Q: What does PBEsol ΔSCF on r2SCAN+rVV10 geometries give for a surface Ir atom (bonded to 9 Ir, and to C of the adsorbate; 0.1 Å above the adsorbate-free surface's top heavy atom; one of 2 alike) beside reacted RuCp2 (split into C10H8Ru (on Ir) and 2 × H (on Ir)) on adsorbate-free Ir(111) (coverage 0.98 × 10¹⁴ cm⁻²) (remark: its lab check passed, but had no case like this; other products may be lower)?
A: The Fermi-referenced Ir 4f7/2 XPS binding energy calibrated to a single measured peak is 60.71 eV and the ΔEB(Ir 4f7/2) relative to the substrate line is -0.10 eV.

Task: estimate the r2SCAN on r2SCAN+rVV10 geometries result for a C atom (in C6H14NSi; bonded to H, N and 2 C; one of 2 alike) of reacted SiH3(NiPr2) (split into C6H14NSi (on Ru) and 3 × H (on Ru)) on adsorbate-free Ru(0001) (coverage 0.99 × 10¹⁴ cm⁻²) (remark: other products may be lower; the hole is probably overscreened in this small cell; a charge-transfer final state, so the main line may lie higher).
Answer: q_Bader(C) with the core hole (hole charge included) -0.71 e and Bader electrons gained by the adsorbate upon core-hole creation (overestimates the charge transfer) 0.57

Task: estimate the rev-vdW-DF2 result for CH3C(CH2)(CH3)NH2 on Rh(111).
Answer: minimum bond length from adsorbed-species carbon to surface rhodium 2.10 Å, minimum bond length from adsorbed-species nitrogen to surface rhodium 2.13 Å, longest intra-adsorbate C-C bond length 1.54 Å and intramolecular C–N bond length of the adsorbed species 1.51 Å

Q: What does r2SCAN give for a Ga atom (with a share of the trapped electrons; neighbours O at 1.88, 1.92 and 2.00 Å; nearest metal In at 2.82 Å; 1.39 Å from the defect) at an O vacancy (charge 0; the missing O was bonded to 1 In, 1 Ga and 1 Zn; nearest metals Ga at 1.4 Å, In at 1.8 Å, Zn at 2.5 Å, In at 3.5 Å and In at 3.5 Å) in a-InGaZnO (In:Ga:Zn = 1:1:4) (remark: such values missed their lab check; a learned potential made the glass)?
A: The NQCC C_Q for Ga-71 is 21.0 MHz and the asymmetry parameter η of the electric field gradient tensor is 0.39.

Task: estimate the HSE06 result for interstitial H next to interstitial H in zinc-blende ZnS (F-43m) (in its lowest form at each charge) (remark: the pair may not be bound; not checked against measurements).
Answer: relaxation volume in charge state +2 with the Fermi level at the valence band maximum 29.7 Å^3, charge-state +2 relaxation volume, Fermi level pinned to the conduction band edge 50.0 Å^3, lower bound over defect orientations of the formation energy change per unit tensile biaxial strain in the (001) plane, charge +2, Fermi level at VBM -122 meV/%, (dE_f/dε_∥)_max over orientations, (001) biaxial strain, tension positive, q = +2, EF = E_VBM -107 meV/%, strain sensitivity of the defect formation energy under [110] uniaxial tensile stress, signed minimum over orientations (q = +2, Fermi level at VBM) -75 meV/% and maximum strain derivative of the defect formation energy over orientations, uniaxial tension along [110], charge state +2, Fermi level at the VBM -47 meV/%

Q: What does LAK on r2SCAN geometries give for a Zn atom (neighbours O at 1.90, 1.99, 1.99 and 2.00 Å; nearest metal Ga at 3.15 Å; 2.29 Å from the defect) at interstitial H (charge +1; as a hydroxyl; nearest metals Zn at 2.3 Å, Zn at 2.3 Å, Zn at 2.6 Å, Zn at 2.6 Å and In at 2.8 Å) in InGaZnO4 in the amorphous state (remark: such values missed their lab check; a learned potential made the glass)?
A: The C_Q(⁶⁷Zn) is 28.0 MHz and the asymmetry parameter η of the electric field gradient tensor is 0.69.

Q: What does r2SCAN give for the germanium–nitrogen complex (Ge_Al–N_i) in w-AlN (lowest-energy configuration for each charge state) (remark: not checked against measurements)?
A: The lowest principal elastic dipole moment at charge 0 (positive sign: defect expands the lattice) is 9.3 eV, the intermediate eigenvalue of the elastic dipole tensor in charge state 0 (positive for lattice expansion) is 10.3 eV and the maximum eigenvalue of the elastic dipole tensor Pij for q = 0 (positive = expansive) is 23.2 eV.

Task: estimate the B3LYP-D4/C-PCM with no outer waters result for aqueous [Zn(C3H3NS)(H2O)5]²⁺ (octahedral, singlet, ligand bound by 1 ring N; ligand, in any protonation state: thiazole).
Answer: bond distance from Zn to the endocyclic N atom of the ligand 2.087 Å and length of the Zn–O(aqua) bond 2.151 Å

Q: What does rev-vdW-DF2 give for the reaction SiHN(C(CH3)(NCH3))(CH3)* → Me-amd* + SiH* on Ni-terminated δ-Ni2Si(100) (axes b < a < c) (Me-amd: N,N'-dimethylacetamidinate)?
A: The breaking N-Si bond distance at the TS is 2.76 Å, the magnitude of the imaginary vibrational wavenumber at the saddle point, slab kept rigid is 142 cm⁻¹, the q_ads(TS), net Bader charge is 0.04 e and the zero-point vibrational energy correction to the forward reaction barrier is -0.03 eV.

Task: estimate the r2SCAN result for a Ga atom (bonded to 4 O; 3.08 Å from the defect) at an O vacancy holding one H (charge -1; as H on metal; the missing O was bonded to 2 Ga and 1 Zn; nearest metals Zn at 1.9 Å, Ga at 2.0 Å, Ga at 2.7 Å, Ga at 3.2 Å and In at 3.4 Å) in amorphous In-Ga-Zn oxide (In:Ga:Zn = 1:3:2) (remark: not checked against measurements; a learned potential made the glass; metals trap two of the electrons, and in HSE06 such forms are almost never as stable as charge +1; without the cell's charged background, about 0.2 eV higher per unit of positive charge; with the core hole its sign may differ).
Answer: Ga 1s binding energy shift in the initial-state approximation, relative to the Ga mean in the pristine film -0.05 eV and defect-induced initial-state shift in the Ga 1s binding energy of the same atom 0.04 eV

Task: estimate the ωB97M-V/SMD//B3LYP-D4 result for the solution-phase reaction CH3C(O)OOH + Ge(GeH3)3(SiH2OH) → CH3COOH + Ge(GeH3)3(OSiH2OH) (solvent: water) (non-ionized species at 1 mol·L⁻¹ in pure water, solvent not modeled explicitly) (remark: checked against only a few measurements).
Answer: Gibbs free energy of reaction at 25 °C -443.7 kJ mol⁻¹ and change in electronic energy on reaction -450.2 kJ mol⁻¹

Q: What does HISS give for interstitial Ti in monoclinic HfO2 (P21/c) (net spin 1 μB at charge +3 and 0 μB at charge +2) (remark: the spin is unsure; a lower electronic state was found; such values missed their lab check)?
A: The photoluminescence linewidth at 0 K for recombination of a conduction-band electron with the defect in charge state +3 is 0.51 eV.

Q: What does r2SCAN+rVV10 give for trimethylaluminum (TMA) adsorbed on clean Pt(111) (not dissociated, surface concentration 0.94E14 cm-2) (remark: at best metastable, as a reacted form is lower in r2SCAN+rVV10)?
A: The surface deformation energy is 0.07 eV, the adsorbate contribution to the deformation energy is 1.76 eV, the interaction energy between the distorted adsorbate and distorted surface is -2.52 eV and the nonlocal dispersion contribution to the adsorption energy is -0.43 eV.

Q: What does PBEsol give for Pd at the Σ3 (112)[1-10] symmetric tilt grain boundary in fcc Cu (one solute atom per 0.63 nm²) (remark: only its sign in r2SCAN was checked against measurements)?
A: The ΔW_sep per solute atom (Rice-Wang), solute at the most stable site of either fracture surface, negative for embrittlement is 0.02 eV.

Task: estimate the ωB97M-V/SMD//B3LYP-D4 result for the Si–C cleavage reaction Si(OH)3–CH3 + 2 HF in water (cluster model of low-k OSG) (microsolvated by 3 additional H2O, c(preassociated etchant) = 1 mol/L, associative path) (remark: this method missed its lab check).
Answer: G(reactant complex) − G(separated reactants) at 25 °C 23.2 kJ mol⁻¹, free energy of the Si–F bond-forming transition state TS1 relative to the isolated reactants at 25 °C 68.1 kJ mol⁻¹, Gibbs free energy of the intermediate (adduct) relative to the separated reactants at 25 °C 61.3 kJ mol⁻¹, Gibbs free energy of TS2 (Si–C bond cleavage with 2 H transfers) relative to the separated reactants at 25 °C 167.6 kJ mol⁻¹ and Gibbs free energy of the product complex relative to the separated reactants at 25 °C -88.7 kJ mol⁻¹

Q: What does r2SCAN+rVV10 give for the etch step (*O)HfF3 + HF(g) → *OH + HfF4(g) (HF breaking the last Hf-O back bond; once the site has reacted with 2 HF; Hf in place of the reacting Si atom; the site also has a dative bond to *OH) on hydroxylated (101) face of α-cristobalite (SiO2) bearing 4.9 Q³ silanols per nm² (1.63 nm² surface cell) (remark: not checked against measurements; the reference surface relaxed to a lower form)?
A: The reactant adsorption energy (negative if bound) is -0.75 eV, the energy of the separated products relative to the separated reactants is 0.96 eV, the rxn energy (sep. reactants → sep. products, best site found) is 0.84 eV, the adsorbed product complex energy with respect to the isolated reactants is -0.76 eV and the desorption energy of the gas-phase product is 1.72 eV.